crystal & system & functional & remark & result \\
\hline
a-Al2O3 slab with 7.2 surface OH per nm² & reaction Mo(CO)6 → Mo(CO)5* + CO at a full inhibitor layer of 2,2,6,6-tetramethyl-3,5-heptanedione (enol) (bound by Hthd + OH* → C11H19O2* + H2O; 1.8 per nm²), less one molecule per cell,, 1.11 nm² cell & HSE06-D3(BJ)//r2SCAN+rVV10 & not checked against measurements; one patch of a glass that a learned potential made; the slab has a lower form & transition-state energy relative to the separated reactants 0.45 eV; activation barrier relative to the adsorbed state 1.23 eV; energy of the adsorbed products relative to the separated reactants -0.28 eV; ΔE_r for non-interacting reactants going to non-interacting products -0.04 eV \\
amorphous SiO2 with 4.1 OH per nm² & reaction O-H* + SiH(NMe2)3 → O-SiH(NMe2)2* + HNMe2 (SiH(NMe2)3 = tris(dimethylamino)silane) at a full inhibitor layer of (dimethylamino)trimethylsilane (bound by SiMe3(NMe2) + H* → SiC3H9* + C2H7N; 2.8 per nm²), 1.45 nm² cell & HSE06-D3(BJ)//r2SCAN+rVV10 & not checked against measurements; a higher saddle may lie on the way; an unconfirmed saddle; one patch of a glass that a learned potential made; the slab has a lower form & transition-state energy relative to the separated reactants 1.64 eV; activation barrier relative to the adsorbed state 2.31 eV; ΔE_TS, inhibited minus uninhibited surface, each at its best site 2.26 eV \\
W(110) (clean surface) & reaction Hf(OtBu)4 → C16H35HfO4* + H* (by C-H scission; Hf(OtBu)4 = tetrakis(tert-butoxo)hafnium) at a full inhibitor layer of pyridine (bound by pyridine → C5H4N* + ½ H2; 4.7 per nm²), less one molecule per cell,, 1.48 nm² cell & r2SCAN+rVV10 & not checked against measurements; the inhibitors move aside, over an unknown barrier & transition-state energy relative to the separated reactants 0.06 eV; activation barrier relative to the adsorbed state 1.46 eV; ΔE_TS, inhibited minus uninhibited surface, each at its best site 2.97 eV; energy of the adsorbed products relative to the separated reactants -0.37 eV \\
amorphous HfO2 with 6.7 OH per nm² & reaction Hf(NMe2)4 → HfC8H24N4(H)* (in which the surface's O-H bond parts, with what it took from the surface in brackets; Hf(NMe2)4 = tetrakis(dimethylamido)hafnium) at a full inhibitor layer of pyrrole (bound by pyrrole + OH* → C4H4N* + H2O; 3.3 per nm²), less one molecule per cell,, 1.19 nm² cell & r2SCAN+rVV10 & not checked against measurements; from a constrained structure, not a true saddle; one patch of a glass that a learned potential made & transition-state energy relative to the separated reactants -1.49 eV; ΔE_TS, inhibited minus uninhibited surface, each at its best site 0.96 eV \\
bare Ru(0001) & reaction Ru(dmpd)2 → C14H21Ru* + H* (by C-H scission; Ru(dmpd)2 = bis(2,4-dimethylpentadienyl)ruthenium), 1.01 nm² cell & r2SCAN+rVV10 & this method missed its lab check on barriers; crowded by its periodic images & transition-state energy relative to the separated reactants -3.65 eV \\
amorphous Si3N4 with 4.3 NH2 and 4.3 NH per 100 Å² of surface & reaction N-H* + Mo(NMe2)4 → N-Mo(NMe2)3* + HNMe2 (Mo(NMe2)4 = tetrakis(dimethylamido)molybdenum) at a full inhibitor layer of acetylacetone (enol) (bound by Hacac + NH2* → C5H7O2* + NH3; 3.4 per nm²), less one molecule per cell,, 1.16 nm² cell & rev-vdW-DF2//r2SCAN+rVV10 & not checked against measurements; its edge-sharing tetrahedra may be unusually reactive; one patch of a glass that a learned potential made; the slab has a lower form & transition-state energy relative to the separated reactants 2.90 eV; activation barrier relative to the adsorbed state 3.88 eV; ΔE_TS, inhibited minus uninhibited surface, each at its best site 2.87 eV; ΔE_r for non-interacting reactants going to non-interacting products 1.14 eV \\